Calculated properties

Q: What does DD-PBE0 on HSE06 geometries give for a C–C defect pair (C(Si)–C(Si)) in β-trisilicon tetranitride [P6_3/m] (charge -1, spin 1/2, about C1 symmetry, nucleus: Si with 4 N at 1.73 to 1.78 Å, 2.99 Å from the atom with the most spin) (remark: this charge is never the stable one)?
A: The Voronoi spin population of the atom is 0.014 electrons.

Q: What does PBEsol on HSE06 geometries give for a H–Cl defect pair (H(i)–Cl(C)) in 4H-carborundum [P6_3mc] (4H polytype, charge +1, spin 1/2, on the quasi-cubic site of C, about C1 symmetry, nucleus: Si with 4 C at 1.89 to 1.90 Å and 1 Si at 2.61 Å, 2.61 Å from the atom with the most spin)?
A: The Voronoi spin population of the atom is 0.061 electrons.

Task: estimate the HSE06 hybrid DFT result for interstitial Rh in diamond cubic Si [Fd-3m] (charge 0, spin 1/2, about C2v symmetry, nucleus: Si with 4 Si at 2.36 to 2.39 Å and 1 Rh at 2.73 Å, 2.73 Å from the atom with the most spin, mean of 4 alike) (remark: sensitive to the k-mesh).
Answer: Voronoi spin population of the atom 0.015 electrons, site-projected net spin of s character (PAW sphere) 0.001 electrons and d-orbital spin population in the atom's PAW sphere 0.004 electrons

Task: estimate the r2SCAN on HSE06 geometries result for a Ru interstitial (Ru(i)) in monoclinic hafnium dioxide [P2_1/c] (charge +3, spin 1/2, about Ci symmetry, nucleus: Ru with 6 O at 1.98 to 2.18 Å and 2 Hf at 2.58 Å, part of the defect and with the most spin).
Answer: Voronoi spin population of the atom 0.759 electrons

Q: What does r2SCAN on HSE06 geometries give for Fe on Si's site in Si2N2O [Cmc21] (charge -2, spin 2, about C1 symmetry, nucleus: Si with 3 N at 1.64 to 1.75 Å and 1 O at 1.65 Å, 2.97 Å from the atom with the most spin)?
A: The Voronoi spin population of the atom is 0.013 electrons.

Task: estimate the PBEsol on HSE06 geometries result for a H–P defect pair (H(i)–P(Si)) in alpha-quartz silicon dioxide [P3_221] (charge -1, spin 1/2, about C1 symmetry, nucleus: Si with 4 O at 1.59 to 1.63 Å, 2.97 Å from the atom with the most spin) (remark: this charge is never the stable one).
Answer: Voronoi spin population of the atom 0.010 electrons

Task: estimate the PBEsol on HSE06 geometries result for F at the O position (F(O)) in hexagonal lanthanum(III) oxide [P-3m1] (charge 0, spin 1/2, on the O site with 6 La at a mean 2.73 Å, about C3v symmetry, nucleus: F with 6 La at 2.79 to 2.84 Å and 6 O at 3.08 to 3.11 Å, part of the defect, 5.04 Å from the atom with the most spin) (remark: this charge is never the stable one; the defect's images may have set the spin's place).
Answer: Voronoi spin population of the atom 0.018 electrons

Task: estimate the PBEsol on HSE06 geometries result for a vacancy of O in HfZrO4 [Pc] (polar orthorhombic phase, Hf and Zr in alternate (001) planes, charge -1, spin 1/2, on the O site with 2 Hf and 2 Zr at a mean 2.19 Å, about C1 symmetry, nucleus: Zr with 6 O at 2.10 to 2.42 Å, with the most spin).
Answer: Voronoi spin population of the atom 0.262 electrons